Calculated properties

| Formula | Symmetry | System | Method | Remark | Result |
|---|---|---|---|---|---|
| HfF4 surface with (100) orientation | - | ligand transfer F* + Sn(CH3)4 → CH3* + SnF(CH3)3, which hands CH3 to a top Hf atom (originally bonded to 6 F), 1.52 nm^2 surface supercell | r2SCAN+rVV10 | - | length of the newly formed C-Hf bond in the product 2.16 Å |
| β-Ga2O3 | - | iron–sulfur complex (Fe_{Ga}–S_{O}), charge +2, spin 5/2, on the O site with 3 Ga at a mean 1.91 Å and the Ga site with 6 O at a mean 2.00 Å, about C1 symmetry, nucleus: Ga with 4 O at 1.84 to 1.86 Å, 3.37 Å from the atom with the most spin | DD-PBE0 on HSE06 geometries | - | atomic spin population (Voronoi partitioning) 0.007 electrons |
| clean InP(110) | - | Ru atom (bonded to 4 O) of intact adsorbed RuO4, adsorbed at a surface density of 0.68 × 10¹⁴ per cm² | HSE06 ΔSCF on r2SCAN+rVV10 geometries | its lab check passed, but had no case like this; partly dissociated, with a bond stretched by over 18%; its calibration, in a metal, may not carry over; at best metastable, as a reacted form is lower; less sure, as electrons probably drifted into a level that the hole pulls down; less sure for a transition metal in a compound | Ru 3d5/2 binding energy (referenced to the vacuum level of the adsorbate-free surface, calibrated to one measured line) 287.41 eV |
| thermal-mode ALD of CoSi2, step 1 CoH(PF3)4, step 2 Si2H6, on the Si-terminated CoSi2(111) growth surface | - | doses: 10 Pa for 2 s then 100 Pa for 10 s, with 5 s purges | a mean-field microkinetic model on r2SCAN+rVV10//rev-vdW-DF2 (worse than guessing on published processes) | this model missed its lab check; growth from the precursor alone may be false; no growth of CoSi2; that may be false, as this functional puts deposition too far uphill | net Co atom uptake per ALD cycle at 100 °C 0.00 atoms/nm²; net Si atom uptake per ALD cycle at 100 °C 0.00 atoms/nm²; net Co atom uptake per ALD cycle at 200 °C 0.00 atoms/nm²; net Si atom uptake per ALD cycle at 200 °C 0.00 atoms/nm²; net Co atom uptake per ALD cycle at 300 °C 0.00 atoms/nm²; net Si atom uptake per ALD cycle at 300 °C 0.0056 atoms/nm² |
| solid Sr(C12H26O6)(hfac)2 (C12H26O6 has SMILES COCCOCCOCCOCCOCCOC) | - | molecular crystal, space group C2/c, 4 formula units per primitive cell, hypothetical packing copied from the Ba analogue | r2SCAN-D4//rev-vdW-DF2 | the same calculation in rev-vdW-DF2 missed its lab check on differences between like compounds | sublimation energy excluding zero-point and thermal contributions 137.5 kJ mol⁻¹; ΔH_subl at 298 K (est., static energy less 2RT) 132.5 kJ mol⁻¹; D4 contribution to ΔE_sub (static) 91.3 kJ mol⁻¹ |
| diamond cubic Si | Fd-3m | Ge on Si's site next to S on Si's site, charge +1, spin 1/2, about C3v symmetry, nucleus: Si with 4 Si at 2.35 to 2.36 Å, 5.76 Å from the atom with the most spin, mean of 3 alike | PBEsol on HSE06 geometries | - | atomic spin population (Voronoi partitioning) 0.014 electrons |
| non-crystalline Ga-Zn oxide of metal composition Ga:Zn = 1:2 | - | Zn atom (bonded to 4 O; to 5 O without the defect; 2.64 Å from the defect) at interstitial H (charge -1; as a hydroxyl; nearest metals Zn at 2.5 Å, Ga at 2.5 Å, Zn at 2.6 Å, Zn at 2.7 Å and Zn at 3.0 Å) | r2SCAN | not checked against measurements; a learned potential made the glass; metals trap two of the electrons, and in HSE06 such forms are almost never as stable as charge +1; includes a lasting rearrangement of the glass; without the cell's charged background, about 0.2 eV higher per unit of positive charge; with the core hole its sign may differ | Zn 1s XPS binding energy shift (initial-state approximation) referenced to the mean of all Zn sites in the defect-free film 0.17 eV; initial-state Zn 1s core-level binding energy shift relative to the same atom in the defect-free structure 0.33 eV |
| step in which adsorbed CH3C(N)NCH2O and adsorbed O react to give adsorbed CH3C(N)NCHO and adsorbed OH on Cu(111) | - | - | RPBE//rev-vdW-DF2 | - | activation barrier from reactants adsorbed at infinite separation 0.88 eV |
| hydroxylated anatase TiO2(001), with 4.7 terminal OH per nm² | - | surface Ti atom (bonded to 5 O, and to S of the adsorbate; 1.6 Å below the adsorbate-free surface's top heavy atom) beside intact adsorbed HexSH, coverage 0.78 per nm² | PBEsol ΔSCF on r2SCAN+rVV10 geometries | its lab check passed, but had no case like this; the real surface's full reconstruction is left out; its calibration, in a metal, may not carry over; less sure for a transition metal in a compound | Ti 2p3/2 binding energy (referenced to the vacuum level of the adsorbate-free surface, calibrated to one measured line) 462.89 eV |
| Al3Sc | Pm-3m | unsupported (110) film with a thickness of 1.3 nm, made, thickness 9 atomic layers, two Al-terminated surfaces, plus an ordered top-side H adlayer, areal density 4.2 at./nm² | r2SCAN | this method missed its lab check on elements' work functions | (Φ_top + Φ_bottom)/2 4.07 eV |
| reaction of H3PO4 with Al(OH)2(H2O)–NHAl(OH)2(H2O) (model compound for AlN) that cleaves the Al–N linkage in aqueous solution | - | microsolvated by 3 extra waters, 1 mol/L etchant, metal binds the entering ligand first | ωB97M-V/C-PCM//B3LYP-D4 | this method missed its lab check; the metal has fewer neighbors than in many solids, so may react far more easily than its film; the metal may hold too few waters; ωB97M-V's barriers on metals are below measured ones; forms with a further bridge, which can be much lower, were left out | activation free energy at 25 °C (largest rise from the reactants or any earlier minimum) 60.0 kJ mol⁻¹; log10 of the per-bond transition state theory rate in s⁻¹ at 25 °C in 1 M etchant 2.3 |
| bond scission of adsorbed CH3CH2CH2 that gives CH3CHCH2* and H* on platinum (111) | - | - | harmonic transition-state theory on r2SCAN+rVV10//rev-vdW-DF2 | the same calculation in rev-vdW-DF2 missed its lab check on barriers | log10 of the rate constant of the forward reaction in s⁻¹ at 200 °C 8.3; log10 of the rate constant of the forward reaction in s⁻¹ at 300 °C 9.1; log10 of the rate constant of the forward reaction in s⁻¹ at 400 °C 9.7; log10 of the reverse reaction rate per site in s⁻¹ at unit coverages and 300 °C 4.1 |